* gaseous RhMeCl2⁺, doublet, cation of: dichloro(methyl)rhodium: ωB97X-D3(BJ) (remark: a ground state's spin is unsure) r(Rh-C) 1.993 Å, shortest Rh–Cl bond length (central atom to ligand) 2.103 Å, maximum Rh–Cl distance (central atom to ligand) 2.123 Å, C-Rh-Cl bond angle 99 °, Cl-Rh-Cl bond angle 103 °
* La3HfBi5 (P63/mcm), r2SCAN structure: HSE06 (remark: without dispersion, so weakly bound layers or chains may lie too far apart) G/A (ballistic) across (0001) 0.264 ×10¹⁵ S/m², G/A (ballistic) across (10-10) 0.105 ×10¹⁵ S/m², G/A (ballistic) across (11-20) 0.107 ×10¹⁵ S/m², G/A (ballistic) across (10-11) 0.233 ×10¹⁵ S/m²
* hydroxylated α-Al2O3(0001) surface with 15.3 bridging OH groups per nm², C atom (in CH4AlO; bonded to 3 H and Al) of the adsorbed product of the step O-AlMe2* + H2O → O-AlMe(OH)* + CH4 (earlier: AlMe3 monomer binds at O-H and loses Me as CH4), adsorbed at a surface density of 0.73 × 10¹⁴ per cm²: HSE06 ΔSCF on r²SCAN+rVV10 geometries (remark: not checked against measurements; the product may have lower forms) C 1s core-electron binding energy shift (ΔCEBE) relative to C attached to 3 H and Al in an isolated Al(CH3)3 molecule -2.11 eV
* adsorbate-free Si(001)-(2x1), band of the symmetric B-H stretch of BH2 bonded to Si (one mode per cell) at the reacting site after the step BH3(g) → BH2* + H* (at the two atoms of one dimer (bare Si and bare Si)), supercell cross-section 2.4 nm²: r²SCAN+rVV10 (remark: the product may have lower forms) harm. freq. 2561 cm-1, ν_anh (Morse estimate) 2461 cm-1, harmonic wavenumber after deuteration (H → D) 1852 cm-1
* gas-phase dissociative ionization e⁻ + InMe2(NH2) → InMe2⁺ + NH2 + 2 e⁻: PBE0-D3(BJ)//ωB97X-D3(BJ) (remark: not checked against measurements) minimum energy thermochemically required for the reaction at 0 K 8.95 eV
* amorphous phase of TiSi2O6, reaction Ti-O + H2O → Ti-OH + H-O of one molecule with one Ti-O bond, reaction product at one 1.75 Å bond chosen for a low-energy saddle point, where the attacked Ti had 4 O neighbours and the leaving O had 2 Ti, its other bond lying at 99° to this one: r²SCAN+rVV10 (remark: a learned potential made the glass; other bonds change too; the attacked bond doesn't fully break) QTAIM charge of the attacked Ti center 2.30 e, Bader charge on the leaving O atom -1.27 e, Bader charge on the O atom of the molecule -1.25 e, Bader effective charge of the H atom that undergoes transfer 0.65 e
* amorphous multicomponent oxide with In, Ga and Zn cations in a mole ratio of 2:1:2, Zn atom (bonded to 5 O at 1.97 to 2.20 Å), non-defective cell, melt-quench realization 1: r²SCAN (remark: such values missed their lab check; a learned potential made the glass; the sign means little, as η is near 1) QCC C_Q for Zn-67 22.9 MHz, electric field gradient asymmetry parameter 0.98
* charge-compensated Lu-doped tetragonal Hf0.5Zr0.5O2 (P42/nmc) with Lu on 6.25% of cation sites and vacancies on 1.56% of O sites, epitaxially strained to the (111) plane of the polar phase at +2% biaxial strain, in its own lowest-energy orientation, single Hf15Zr15Lu2O63 SQS: r²SCAN+rVV10 (remark: the tetragonal cell is distorted, and is tetragonal only on average) crystallographic density 8.245 g/cm³, effective frequency of the polar lattice vibrations 223 cm-1
* 3-cation-layer unsupported (110) slab of polar Pmn2_1 HfO2, indices based on a 3.4 × 5.1 × 3.8 Å unit cell, bare surfaces: one-shot HSE06 on r²SCAN+rVV10 orbitals and geometries (remark: not checked against measurements; the k-mesh can miss a band edge) VBM depth below the mean vacuum level of the two faces 7.55 eV, mean electron affinity of the two faces 2.25 eV, theoretical band gap E_g (counting any surface states) 5.30 eV
* PH3 adsorbed on bare Cu(111), coverage 1.14 per nm², intact: r²SCAN+rVV10 length of the shortest adsorbate-to-surface P-Cu bond 2.22 Å, largest change in d(P–H) from the free to the adsorbed molecule -0.006 Å
* cubic cobalt (No. 225), migration of the C interstitial, FM, p_CH4 = p_H2 = 1 bar, dilute approx., compound phases excluded: RPBE + harmonic transition-state theory (remark: this method missed its lab check on diffusivities) log₁₀ of the permeability Φ (atoms m⁻¹ s⁻¹) at 100 °C -16.9, log₁₀ of the permeability Φ (atoms m⁻¹ s⁻¹) at 400 °C 3.4
* Ge–Ge bond scission in the Ge model cluster GeH(OH)2–GeH3 by F⁻(aq), associative pathway, 3 additional explicit waters, etchant concentration 1 mol/L: r²SCAN-D4/SMD//B3LYP-D4 (remark: this method missed its lab check; in ωB97M-V/SMD it lies below a neighboring minimum, so is no barrier from that side) first transition-state free energy referenced to the reactants at infinite separation (germanium–fluorine bond formation, 25 °C) 37.9 kJ mol⁻¹
* IrO2I⁺ → O⁺ + IrOI in the gas phase: ωB97M-V//ωB97X-D3(BJ) (remark: not checked against measurements; includes a large, rough spin-orbit shift; a ground state's spin is unsure; spin-contaminated) ΔE of dissociation at 0 K 8.94 eV
* one Bi atom on free-standing monolayer h-BN with a four-atom hole (one N and its three neighbours) whose 6 rim atoms each carry one H, where it lands: r²SCAN+rVV10 (remark: this method missed its lab check) perpendicular distance from the mid-plane of the sheet 3.30 Å
* single W atom on freestanding 1T-SnS2 monolayer with one S vacancy in the top S layer: RPBE on r²SCAN+rVV10 geometries (remark: not checked against measurements; may not be converged; a trap on the path costs more to leave; from below, a trap on the path costs more to leave) crossing barrier from the upper face to the lower face, with the landed adatom as initial state 0.38 eV, through-layer migration barrier for an atom landing on the lower face, relative to its landing site 0.19 eV
* adsorbed rhenium cluster of 2 atoms on single-layer WSe2: r²SCAN+rVV10 (remark: this method missed its lab check; reactions weren't searched for, so a lower one may exist) energy of the surface-bond-breaking configuration relative to the lowest-energy intact configuration -3.27 eV
* reaction Ni(CH2CHCH2)(Cp)* + H* → Ni(Cp)* + CH3CHCH2* on Ni-terminated δ-Ni2Si(100) (axes b < a < c): harmonic transition-state theory on RPBE//rev-vdW-DF2 (remark: only an estimate, as no saddle converged) 200 °C forward rate constant per site at unit coverages, log10(k/s⁻¹) 5.5, 300 °C forward rate constant per site at unit coverages, log10(k/s⁻¹) 6.9, 400 °C forward rate constant per site at unit coverages, log10(k/s⁻¹) 7.9, lg(k_rev/s⁻¹) at 300 °C, site-normalised, unit coverages -1.6
* bond scission in adsorbed MoO(N(CH3)2) yielding the adsorbates MoO and N(CH3)2 on the Mo(321) facet: harmonic transition-state theory on RPBE//rev-vdW-DF2 log₁₀ of the forward rate constant k_f (s⁻¹) at 200 °C 6.9, log₁₀ of the forward rate constant k_f (s⁻¹) at 300 °C 8.0, log₁₀ of the forward rate constant k_f (s⁻¹) at 400 °C 8.7, lg(k_rev/s⁻¹) at 300 °C, site-normalised, unit coverages 1.5
* oxygen vacancy (V_O) in amorphous indium gallium oxide with In:Ga = 1:2, averaged over samples: HSE06 + transition-state theory with r²SCAN prefactors (remark: a learned potential made the glass; not checked against measurements) trap-limited defect diffusivity at 100 °C as log10(D in cm²/s), E_F at the CBM, trapping in charge state 0 -21.0, trap-limited defect diffusivity at 200 °C as log10(D in cm²/s), E_F at the CBM, trapping in charge state 0 -16.8, trap-limited defect diffusivity at 300 °C as log10(D in cm²/s), E_F at the CBM, trapping in charge state 0 -14.0, trap-limited defect diffusivity at 400 °C as log10(D in cm²/s), E_F at the CBM, trapping in charge state 0 -12.1
* reaction RhCp(CO)2* → Rh(CO)2* + (Cp)* on Rh(111) precovered with 5.7 NH per nm², cell cross-section 1.57 nm^2: rev-vdW-DF2 (remark: this method missed its lab check on clean surfaces' barriers; the barrier may be too high, as the path starts above the reactants' lowest state; DFT didn't follow the whole path; the clean surface's value is doubtful; it binds differently on the clean surface) TS energy shift, covered minus clean surface, gas-referenced 1.33 eV
* SiH2Cl2 adsorbed on bare hexagonal La2O3(0001), coverage 0.83 per nm², reacted: split into SiH2Cl (on La and O) and Cl (on La), 1 Si-Cl bond opened: HSE06-D3//r²SCAN+rVV10 (remark: not checked against measurements; other products may be lower) reactive adsorption energy E_ads vs. gas-phase adsorbate (more negative = stronger binding) -2.70 eV
* lanthanum-doped wurtzite GaN (33.3% of cation sites), uniform switching path through layered-hexagonal, (0001) film, ε_biax = +1%, one quasirandom Ga32La16N48 cell: r²SCAN (remark: the same calculation in r2SCAN+rVV10 missed its lab check; real films switch at far lower fields) E_c,int from the path's maximum slope, forward direction 34.8 MV/cm, ideal coercive field from the steepest point of the switching energy profile, backward 28.0 MV/cm
* gas-phase dissociation HfH(vinyl)3⁺ (rearranged) → HfH(vinyl)2 + C2H3⁺: ωB97M-V//ωB97X-D3(BJ) (remark: not checked against measurements) ΔE of dissociation at 0 K 5.71 eV
* bimolecular gas-phase addition step NH3 + MoOCl4 → Mo(NH2)(OH)Cl4: transition-state theory with Eckart tunneling on ωB97M-V//ωB97X-D3(BJ) (remark: not checked against measurements; may be far slower at low pressure) log10 of the bimolecular rate constant in cm³/(molecule·s) at 100 °C (high-pressure limit) -35.3, log10 of the bimolecular rate constant in cm³/(molecule·s) at 200 °C (high-pressure limit) -30.7, log10 of the bimolecular rate constant in cm³/(molecule·s) at 300 °C (high-pressure limit) -27.7, log10 of the bimolecular rate constant in cm³/(molecule·s) at 400 °C (high-pressure limit) -25.5
* bimolecular gas-phase addition step NH3 + MoOF4 → Mo(NH2)(OH)F4: ωB97M-V//ωB97X-D3(BJ) (remark: not checked against measurements) ΔH_rxn at 298 K 61.6 kJ mol⁻¹, molar Gibbs energy change on reaction at 100 °C and a pressure of 1 bar 114.2 kJ mol⁻¹, molar Gibbs energy change on reaction at 200 °C and a pressure of 1 bar 128.2 kJ mol⁻¹, molar Gibbs energy change on reaction at 300 °C and a pressure of 1 bar 142.0 kJ mol⁻¹, molar Gibbs energy change on reaction at 400 °C and a pressure of 1 bar 155.5 kJ mol⁻¹
* InGaZnO4 (amorphous), O atom (bonded to 2 In, 1 Ga and 1 Zn; 3.82 Å from the defect) at interstitial H (charge -1; as a hydroxyl; nearest metals Ga at 2.5 Å, In at 2.6 Å, Zn at 2.8 Å, Zn at 2.9 Å and In at 3.1 Å): HSE06 on r²SCAN geometries (remark: such values missed their lab check; a learned potential made the glass; it may ionize in a larger cell; metals trap two of the electrons, and in HSE06 such forms are almost never as stable as charge +1) ¹⁷O quadrupole coupling constant (C_Q) -2.78 MHz
* boron-doped wurtzite Al0.67Sc0.33N (8.33% of cation sites), (0001)-oriented film at +2% biaxial strain, single Al28Sc16B4N48 special quasirandom structure: r²SCAN+rVV10 effective coordination number of nitrogen 3.2, average bond length of N 1.858 Å
* AlH3Cl_ads on ruthenium (0001): RPBE//rev-vdW-DF2 (remark: the same calculation in rev-vdW-DF2 missed its lab check) formation energy with Al(s), HCl(g) and H2(g) as reference states -3.63 eV
* bare W(100), one impact of a neutral 25 eV He atom, incident along the normal, on a line that passes 1.46 Å from W at the top and 1.59 Å from W at the top, slab at 0 K, depths below the host's highest atom, negative above it: r²SCAN molecular dynamics (remark: one trajectory, not a mean) ΔPE at 12.5 fs 13.18 eV, ΔPE at 15.7 fs 9.27 eV, ΔPE at 34.3 fs 10.11 eV, ΔPE at 44.2 fs 21.21 eV, ΔPE at 52.7 fs 8.92 eV, ΔPE at 78.7 fs 10.24 eV
* SrRuO3/t-PbTiO3 (P4mm)/SrRuO3 (001) junction with RuO2-terminated electrodes at zero bias (short circuit), thickness 21 cation planes, terminated by PbO, SrRuO3 in the cubic perovskite structure strained to match the ferroelectric, abrupt junctions, single-domain state: r²SCAN+rVV10 (remark: this method missed its lab check; carriers spilled into the film in r2SCAN+rVV10, so barriers and fields reflect a pinned band edge, not the interface; includes any change in the interface's bonding) change in the interfacial barrier E_C − E_F on ferroelectric switching (P away from minus toward the electrode) 1.41 eV, n-type SBH difference between polarization states (away from minus toward the electrode, scaled to large film thickness) 1.77 eV, screening length λ_eff 0.085 Å
* gaseous Zn(C9H7N2)2 (C9H7N2 has SMILES c1ccc(-c2ccc[n-]2)nc1), from the crystal with space group P41212, 4 formula units per primitive cell: rev-vdW-DF2 dipole moment μ 4.09 D, mean r(Zn–N) 2.005 Å
* ytterbium-doped wurtzite GaN (4.17% of cation sites), fully relaxed, single Ga46Yb2N48 SQS, single domain: r²SCAN+rVV10 (remark: this method missed its lab check) piezoelectric charge constant d33 3.3 pm/V, piezoelectric charge constant d31 -1.7 pm/V, piezoelectric charge constant d15 -3.5 pm/V, piezoelectric strain coefficient d33,f of a laterally clamped film, along c 2.39 pm/V